Calculated properties

Ca₃W₂N₆ (I4/mmm) (-3.6% biaxial strain in the (001) plane) was studied in r2SCAN (remark: without LO-TO splitting), where its top zone-centre optical mode equals 911 cm^-1. Within PBEsol, Ga3AlB3N7 (R3m) is found to have a mean atomic volume of 9 A^3/atom. Within HSE06, LuCuOTe (P4/nmm) is found to have a formation energy of -2.0 eV per atom. Sr4SbCl5 (Immm) was studied in BLYP, where its calculated minimum vertical band gap equals 1.551 eV. ordered Ga₀.₂Al₀.₈Sb (I-4m2) was studied in HLE16 (remark: doubtful), where its average high-frequency dielectric constant equals 11.03 and its long-wavelength index of refraction (isotropic average) equals 3.321. ordered Mg₀.₂₅Zn₀.₇₅O (P-43m) (at 4 GPa) was studied in AM05, where its mean atomic volume equals 12 A^3/atom. Zr3S3SeTe2 (Cm) (-1.5% biaxial strain in the (001) plane) was studied in rVV10 (remark: without LO-TO splitting), where its top zone-centre optical mode equals 325 cm^-1. Within HSE06+D3(BJ), H₂InBr₅ (P1) is found to have an electron effective mass m* of 0.61 m_e. ordered Cd₀.₂₅Zn₀.₇₅Se (P-4m2) (+0.75% biaxial strain in the (110) plane) was studied in Stillinger-Weber (force field), where its ΔE vs. the undeformed cell equals 0.758 meV/atom and its direction-averaged in-plane stress σ_ip (positive for tension) equals 0.676 GPa. W2SnS3Se3 (Cm) was studied in HSE06+D3(BJ) (remark: doubtful), where its electron effective mass m* equals 0.52 m_e. Within PBEsol+DMFT, Nb₂Sn (Fmmm) is found to have a long-time d-shell moment in the paramagnet (maximum over sites) of 0.070 μ_B, a largest unscreened (instantaneous) d-shell local moment of 1.744 μ_B and a quasiparticle mass enhancement factor m*/m_b of 1.113. Within r2SCAN+rVV10, Mg2Zn3Te5 (Imm2) is found to have a formation energy of -0.7 eV per atom.